Computed values

1. hydroxylated monoclinic HfO2(-111), with 2.3 terminal OH and 2.3 bridging OH per nm², band of the Ru-O stretch of OH bonded to Hf and Ru (mixed with the bend of OH bonded to Hf and Ru; one mode per cell) at the reacting site after the step O-H* + Ru(EtCp)(dmpd) → O-Ru(EtCp)* + Hdmpd (dmpd = 2,4-dimethylpentadienyl), 1.3 nm² cell: r2SCAN+rVV10 (remark: such values missed their lab check in r2SCAN+rVV10; the product may have lower forms; less sure, as it couples to atoms that were held) harmonic wavenumber 495 cm-1
2. amorphous In-Ga-Zn oxide (In:Ga:Zn = 10:1:1), O atom (bonded to 3 In; to 4 In without the defect; 1.80 Å from the defect) at interstitial H (charge -1; as a hydroxyl; nearest metals In at 2.6 Å, In at 2.6 Å, In at 2.8 Å, In at 2.9 Å and Zn at 2.9 Å): HSE06 on r2SCAN geometries (remark: such values missed their lab check; a learned potential made the glass; metals trap two of the electrons, and in HSE06 such forms are almost never as stable as charge +1; includes a lasting rearrangement of the glass) quadrupole coupling C_Q of ¹⁷O 3.33 MHz
3. exchange reaction Ta(CH3)3Cl2(g) + Zn(C2H5)2(g) → Ta(C2H5)(CH3)2Cl2(g) + Zn(C2H5)(CH3)(g): PW6B95-D3(BJ)//ωB97X-D3(BJ) (remark: not checked against measurements) reaction enthalpy at 298 K -13.7 kJ/mol
4. amorphous In-Ga-Zn-O (In:Ga:Zn = 2:3:1), O atom (bonded to 1 In, 1 Ga and 1 Zn; 2.63 Å from the defect) at an O vacancy with one H 2.6 Å away (charge -1; as H on metal; the missing O was bonded to 3 In; the metals nearest to the vacant site are In at 1.5 Å, In at 2.0 Å, In at 2.3 Å, Ga at 3.1 Å and Zn at 3.2 Å): r2SCAN meta-GGA (remark: such values missed their lab check; a learned potential made the glass; metals trap two of the electrons, and in HSE06 such forms are almost never as stable as charge +1) quadrupole coupling C_Q of ¹⁷O 5.57 MHz, field-gradient asymmetry η 0.48
5. interstitial-type N defect near the boundary of a SiO2 layer on Si3N4, depth 1.1 Å in amorphous SiO2 measured from interface 2, bonds to 1 N and 1 Si in the +1 charge state and to 3 Si in the -3 state: TASK (remark: one site in one model; includes a wider rearrangement of the stack; the defect moves or rebonds away from this site; not converged with the cell's size; an unsure charge correction; the same calculation in HSE06 missed its lab check) effective correlation energy U (charge -2) -0.74 eV
6. wurtzite aluminum nitride, iridium incorporated on the aluminum sublattice (IrAl), charge +1, spin 1/2, about C1 symmetry, nucleus: Ir with 4 N at 1.97 to 2.06 Å, part of the defect and with the most spin: DD-PBE0 on HSE06 geometries (remark: transition-metal guests' couplings missed their lab check; much of the isotropic part may be the PAW potential's error; the PAW potential made test molecules' isotropic parts too large; the orbital term is left out, and may be large; the isotropic part lacks core polarization) isotropic ¹⁹³Ir hyperfine coupling a -63.7 MHz
7. interstitial hydrogen near the Al2O3/Si(001) heterointerface, 0.8 Å into the a-Al2O3 layer from interface 2 with the lower (001) face of Si, bonds to 1 O when charged +1, to 1 Si when charged -1: HSE06 hybrid DFT (remark: one site in one model; one charge is only metastable; the defect moves or rebonds away from this site; this method missed its lab check) transition level above valence band of Si (+1/0) 1.30 eV, transition level below conduction band of Si (+1/0) -0.17 eV, transition level above valence band of amorphous Al2O3 (+1/0) 4.66 eV, transition level below conduction band of amorphous Al2O3 (+1/0) 0.78 eV
8. amorphous Al2O3 film on amorphous InGaZnO4, O atom (bonded to 1 Ga at 1.99 Å, 2 Zn at 2.03 to 2.04 Å and 1 Sn at 2.17 Å; bonded to the added Sn; 2.4 Å into the amorphous InGaZnO4 from the interface) at Sn on Ga's site with added H (charge +2; 2.0 Å into the amorphous InGaZnO4 from the interface) in a stack: HSE06 hybrid DFT (remark: one small model of the interface; includes a wider rearrangement of the stack) intrinsic-atomic-orbital (IAO) charge of O (ground state) -1.05 e
9. clean Si(001)-2×1, strained by +1.5% in its plane, reaction In (adatom) + Si (top layer) → In (top layer) + Si (adatom) (an adatom's exchange into the top layer), 2.44 nm² cell: r2SCAN+rVV10 (remark: not checked against measurements; its electronic state is in doubt) reaction energy 0.43 eV
10. intermetallic RuTi [Pm-3m], Au solute, element-rich limits at μi = μi(pure element) or where a vacancy formation energy reaches zero, other compounds neglected: RPBE on r2SCAN geometries (remark: the same calculation in r2SCAN missed its lab check; may not be converged with the cell's size; this route is in doubt) equilibrium activation energy of diffusion by Ti vacancies, from its most stable site (Ru-rich) 4.57 eV, equilibrium activation energy of diffusion by Ti vacancies, from its most stable site (Ti-rich) 8.14 eV
11. bare Ge(100) slab with p(2×2) dimer buckling, C atom (bonded to 3 C) of intact adsorbed Pt(MeCp)Me3, coverage 0.78 × 10¹⁴ cm⁻²: PBEsol ΔSCF on r2SCAN+rVV10 geometries (remark: its lab check passed, but had no case like this; partly dissociated, with a bond stretched by over 18%; at best metastable, as a reacted form is lower; less sure, as electrons probably drifted into a level that the hole pulls down) core-level C 1s binding energy (from the vacuum level of the adsorbate-free surface, calibrated to one measured line) 289.30 eV
12. dangling bond of N3≡Ga• type near the GaN(0001)/Al2SiO5 interface, 0.9 Å into the GaN from interface 1, the Ga face, (0001), of GaN against Al2SiO5, total charge 0, reaction: among the atoms of Ga• + H2, a step that breaks H-H and forms Ga-H: r2SCAN+rVV10 (remark: one path at one site in one model; the end was held apart, and is no minimum; not checked against measurements) energy of the final state relative to the neutral dangling bond alone and H2 in the gas 1.34 eV